Calculated properties

compound  space group  case  functional  remark  result
Li5AgSe4  C2/m  -  LDA  -  DOS within ~0.2 eV of E$_F$ 0.170 states/eV per atom
Fe5CoNi  R3m  +4.5% biaxial strain in the (10-10) plane, other dimensions held  PBEsol  doubtful: the cells may be in different spin or electronic states, so their differences needn't come from the stated change  DOS within ~0.2 eV of E$_F$ 1.331 states/eV per atom; spin polarization ratio near the Fermi energy -25.69 %; highest spin magnetic moment among all atomic sites 2.390 μ_B; strain energy per atom 48.42 meV per atom; average of the two in-plane principal stresses (tension taken as positive) 10.91 GPa
Fe6GaGe  P4/mmm  +3% biaxial strain in the (001) plane, other dimensions held  rSCAN  -  DOS within ~0.2 eV of E$_F$ 0.479 states/eV per atom; spin polarization ratio near the Fermi energy -3.09 %; highest spin magnetic moment among all atomic sites 2.713 μ_B; strain energy per atom 19.96 meV per atom; average of the two in-plane principal stresses (tension taken as positive) 8.782 GPa
B19 MoRh  -  -2.4% uniaxial strain along [100]  LAK  -  DOS within ~0.2 eV of E$_F$ 0.810 states/eV per atom; Fermi-surface average of v$_F$ 4.949 10⁵ m/s
LaCuZnGe$_2$  I$\bar{4}$m2, #119  -  HSE06  -  DOS within ~0.2 eV of E$_F$ 0.300 states/eV per atom
Cu$_3$AgIn$_5$  I$\bar{4}$m2, #119  +4.5% shear strain between [001] and [100]  PBEsol  -  DOS within ~0.2 eV of E$_F$ 0.318 states/eV per atom; strain energy per atom 3.301 meV per atom; σ$_{shear}$ 1.143 GPa
MgLa2NiIn  P4/mmm  -  HSE06  -  DOS within ~0.2 eV of E$_F$ 0.618 states/eV per atom
NbRu  Pm$\bar{3}$m, #221  on the lattice of VRu  rSCAN  -  DOS within ~0.2 eV of E$_F$ 1.145 states/eV per atom; Fermi-surface average of v$_F$ 4.275 10⁵ m/s
Sc$_5$NiAg$_4$  P4/mmm, #123  -  PBEsol  -  DOS within ~0.2 eV of E$_F$ 0.849 states/eV per atom; isotropic shear modulus μ (Hill approximation) 32.57 GPa; Young's modulus E in the Hill approximation 87.84 GPa; elastic stiffness constant C$_{11}$ 132.9 GPa; elastic stiffness constant C$_{12}$ 69.32 GPa; elastic stiffness constant C$_{13}$ 87.71 GPa
TiMn2B4  Immm  -  LDA  -  DOS within ~0.2 eV of E$_F$ 0.535 states/eV per atom; spin polarization ratio near the Fermi energy 34.60 %; highest spin magnetic moment among all atomic sites 1.837 μ_B
WV$_4$  I4/m, #87  -  rev-vdW-DF2  -  DOS within ~0.2 eV of E$_F$ 1.425 states/eV per atom
Sc$_3$SiS$_2$  Immm, #71  -1% biaxial strain in the (001) plane  r2SCAN  -  DOS within ~0.2 eV of E$_F$ 0.292 states/eV per atom; strain energy per atom 2.378 meV per atom; average of the two in-plane principal stresses (tension taken as positive) -2.079 GPa
Co$_2$IrNi$_3$Ga$_2$  P$\bar{4}$m2, #115  -  PBEsol+SOC  -  DOS within ~0.2 eV of E$_F$ 0.932 states/eV per atom; highest spin magnetic moment among all atomic sites 1.454 μ_B; magnitude of the largest atomic orbital magnetic moment 0.095 μ_B
CaLaRu$_4$Ge$_4$  P4/mmm, #123  -  rev-vdW-DF2  -  DOS within ~0.2 eV of E$_F$ 0.515 states/eV per atom
Ag$_4$Mg$_5$Tl  P4/mmm, #123  +3% biaxial strain in the (001) plane  vdW-DF3-opt2  -  DOS within ~0.2 eV of E$_F$ 0.318 states/eV per atom
NiAs-type titanium monosulphide  -  -  r2SCAN+SOC  -  DOS within ~0.2 eV of E$_F$ 0.629 states/eV per atom
Sn$_6$Si$_3$C  I$\bar{4}$m2, #119  at 2 GPa  r2SCAN  doubtful  DOS within ~0.2 eV of E$_F$ 0.172 states/eV per atom
TiAl3-type TaPd$_3$  -  +0.8% uniaxial strain along [100]  PBEsol  -  DOS within ~0.2 eV of E$_F$ 0.360 states/eV per atom; Fermi-surface average of v$_F$ 5.262 10⁵ m/s; strain energy per atom 0.477 meV per atom; applied uniaxial stress (σ > 0 for tension) 1.397 GPa
Ir$_3$RhAl$_4$  P2/m, #10  -  r2SCAN  -  DOS within ~0.2 eV of E$_F$ 0.481 states/eV per atom
tricobalt nitride (Co$_3$N)  P6$_3$22, #182  -1% biaxial strain in the (11-20) plane  vdW-DF2  -  DOS within ~0.2 eV of E$_F$ 1.302 states/eV per atom; spin polarization ratio near the Fermi energy -34.74 %; highest spin magnetic moment among all atomic sites 0.686 μ_B
NiRh$_2$Ge$_3$  P$\bar{3}$m1, #164  -  SCAN  -  DOS within ~0.2 eV of E$_F$ 0.480 states/eV per atom
ZrRhGa  P$\bar{6}$2m, #189  -  PBEsol  -  DOS within ~0.2 eV of E$_F$ 0.602 states/eV per atom
Mg$_4$LaAl$_3$  P4/mmm, #123  -  revTPSS  -  DOS within ~0.2 eV of E$_F$ 0.392 states/eV per atom
SrCaAu$_2$Ga$_2$  P$\bar{3}$m1, #164  -  PBEsol+D3(BJ)+SOC  doubtful: the k-mesh, or the interpolation on it, may be too coarse  DOS within ~0.2 eV of E$_F$ 0.572 states/eV per atom
ZrTa2Ti3Ge2Si  Amm2  -  optB86b-vdW  -  DOS within ~0.2 eV of E$_F$ 0.370 states/eV per atom
Zr$_6$RuIn$_2$  P$\bar{6}$2m, #189  -  WC  -  DOS within ~0.2 eV of E$_F$ 1.180 states/eV per atom
Ta$_2$V$_3$Rh  R$\bar{3}$m, #166  -  PBEsol  -  DOS within ~0.2 eV of E$_F$ 1.064 states/eV per atom; isotropic shear modulus μ (Hill approximation) 88.28 GPa; Young's modulus E in the Hill approximation 235.2 GPa; elastic stiffness constant C$_{11}$ 340.6 GPa; elastic stiffness constant C$_{12}$ 170.4 GPa; elastic stiffness constant C$_{13}$ 172.4 GPa
trigonal HfZrSnTe₆  P3m1  +1.6% biaxial strain in (112̄0), no Poisson relaxation  rev-vdW-DF2  -  DOS within ~0.2 eV of E$_F$ 0.332 states/eV per atom; strain energy per atom 2.794 meV per atom; average of the two in-plane principal stresses (tension taken as positive) 0.898 GPa
RuNi$_4$Al$_5$  P4/mmm, #123  +1.5% uniaxial strain along [001]  LAK  -  DOS within ~0.2 eV of E$_F$ 0.448 states/eV per atom
C54 titanium digermanide  -  +0.5% biaxial strain in the (010) plane  r2SCAN  -  DOS within ~0.2 eV of E$_F$ 0.339 states/eV per atom; strain energy per atom 0.919 meV per atom; average of the two in-plane principal stresses (tension taken as positive) 1.768 GPa
Ru$_2$Pt$_3$Ag$_3$  Pmm2, #25  -  HSE06  -  DOS within ~0.2 eV of E$_F$ 0.392 states/eV per atom; spin polarization ratio near the Fermi energy -44.87 %; highest spin magnetic moment among all atomic sites 2.418 μ_B
Sr$_2$WTiO$_6$  C2/m, #12  -  r2SCAN  -  DOS within ~0.2 eV of E$_F$ 0.283 states/eV per atom